amorphous In-Zn-O with In:Zn = 1:5, Zn atom (bonded to 4 O; 2.49 Å from the defect) at an O vacancy (charge +2; the missing O was bonded to 2 In and 2 Zn; nearest metals In at 2.2 Å, Zn at 2.2 Å, In at 2.4 Å, Zn at 2.5 Å and Zn at 3.2 Å)
functional: DFT-r2SCAN
remark: such values missed their lab check; a learned potential made the glass; the structure isn't a minimum in HSE06
C_Q(⁶⁷Zn): 23.9 MHz
EFG asymmetry parameter η: 0.51

amorphous In-Zn oxide (In:Zn = 2:1), Zn atom (bonded to 4 O at 1.93 to 2.01 Å), defect-free, quenched sample 5
functional: r2SCAN with semicore states
remark: such values missed their lab check; a learned potential made the glass; the sign means little, as η is near 1
C_Q(⁶⁷Zn): -14.7 MHz

amorphous 1:3:6 indium-gallium-zinc oxide, Zn atom (neighbours O at 1.88, 1.97 and 2.10 Å; H at 1.64 Å; nearest metal Zn at 2.64 Å; 1.61 Å from the defect) at an O vacancy holding one H (charge +1; as H on metal; the missing O was bonded to 1 Ga and 3 Zn; nearest metals Zn at 1.6 Å, Ga at 2.3 Å, Zn at 2.5 Å, Ga at 3.0 Å and Zn at 3.2 Å)
functional: LAK on r2SCAN geometries
remark: such values missed their lab check; a learned potential made the glass
C_Q(⁶⁷Zn): 35.2 MHz
EFG asymmetry parameter η: 0.55

amorphous Ga-Zn-O with Ga:Zn = 2:1, Zn atom (bonded to 5 O at 1.95 to 2.14 Å), no defects, quench #6
functional: LAK on r2SCAN geometries
remark: such values missed their lab check; a learned potential made the glass
C_Q(⁶⁷Zn): 22.6 MHz

amorphous Ga-Zn-O with Ga:Zn = 1:1, Zn atom (neighbours O at 1.95, 1.97, 2.00 and 2.04 Å; nearest metal Ga at 3.04 Å; 2.01 Å from the defect) at an O vacancy (charge +2; the missing O was bonded to 2 Ga and 1 Zn; nearest metals Ga at 1.6 Å, Ga at 2.0 Å, Zn at 2.0 Å, Zn at 3.0 Å and Zn at 3.4 Å)
functional: LAK on r2SCAN geometries
remark: such values missed their lab check; a learned potential made the glass; includes a lasting rearrangement of the glass
C_Q(⁶⁷Zn): -17.1 MHz
EFG asymmetry parameter η: 0.26

amorphous 1:3:2 indium-gallium-zinc oxide, Zn atom (bonded to 4 O; to 5 O without the defect; 2.38 Å from the defect) at an O vacancy (charge +2; the missing O was bonded to 1 In, 2 Ga and 1 Zn; nearest metals In at 2.0 Å, Ga at 2.3 Å, Zn at 2.4 Å, Ga at 2.4 Å and In at 2.7 Å)
functional: HSE06 on r2SCAN geometries
remark: such values missed their lab check; a learned potential made the glass; includes a lasting rearrangement of the glass
C_Q(⁶⁷Zn): 28.4 MHz

amorphous Ga-Zn-O with Ga:Zn = 1:2, Zn atom (bonded to 4 O; 3.58 Å from the defect) at interstitial H (charge -1; as H on metal; nearest metals Zn at 1.6 Å, Ga at 2.9 Å, Zn at 3.0 Å, Zn at 3.2 Å and Ga at 3.4 Å)
functional: HSE06 on r2SCAN geometries
remark: such values missed their lab check; a learned potential made the glass; usually not the lowest form at this charge
C_Q(⁶⁷Zn): -22.8 MHz

amorphous 1:1:4 indium-gallium-zinc oxide, Zn atom (bonded to 4 O at 1.94 to 2.02 Å), no defects, quench #5
functional: LAK on r2SCAN geometries
remark: such values missed their lab check; a learned potential made the glass
C_Q(⁶⁷Zn): -10.3 MHz

amorphous In-Zn-O with In:Zn = 1:2, Zn atom (bonded to 4 O; to 5 O without the defect; 2.94 Å from the defect) at an O vacancy (charge +2; the missing O was bonded to 2 In and 2 Zn; nearest metals In at 2.4 Å, Zn at 2.5 Å, Zn at 2.7 Å, In at 2.8 Å and Zn at 2.9 Å)
functional: DFT-r2SCAN
remark: such values missed their lab check; a learned potential made the glass; includes a lasting rearrangement of the glass
C_Q(⁶⁷Zn): 19.7 MHz
EFG asymmetry parameter η: 0.47

amorphous 4:2:3 indium-gallium-zinc oxide, Zn atom (bonded to 4 O; 3.84 Å from the defect) at an O vacancy holding one H (charge -1; as H on metal; the missing O was bonded to 1 In, 1 Ga and 1 Zn; nearest metals Ga at 1.8 Å, Zn at 2.5 Å, In at 2.6 Å, Zn at 3.0 Å and In at 3.5 Å)
functional: DFT-r2SCAN
remark: such values missed their lab check; a learned potential made the glass; it may ionize in a larger cell; metals trap two of the electrons, and in HSE06 such forms are almost never as stable as charge +1
C_Q(⁶⁷Zn): 20.2 MHz
EFG asymmetry parameter η: 0.20

amorphous In-Ga-Zn oxide (In:Ga:Zn = 2:3:1), Zn atom (bonded to 4 O; 3.77 Å from the defect) at an O vacancy (charge 0; the missing O was bonded to 3 In; nearest metals In at 1.8 Å, In at 2.0 Å, In at 2.5 Å, Zn at 3.4 Å and Ga at 3.5 Å)
functional: DFT-r2SCAN
remark: such values missed their lab check; a learned potential made the glass
C_Q(⁶⁷Zn): 29.7 MHz
EFG asymmetry parameter η: 0.39

amorphous Ga-Zn-O with Ga:Zn = 1:5, Zn atom (bonded to 4 O; to 5 O without the defect; 1.86 Å from the defect) at an O vacancy (charge 0; the missing O was bonded to 4 Zn; nearest metals Zn at 1.6 Å, Zn at 1.7 Å, Zn at 1.9 Å, Zn at 2.4 Å and Zn at 3.1 Å)
functional: DFT-r2SCAN
remark: such values missed their lab check; a learned potential made the glass
C_Q(⁶⁷Zn): -18.8 MHz
EFG asymmetry parameter η: 0.38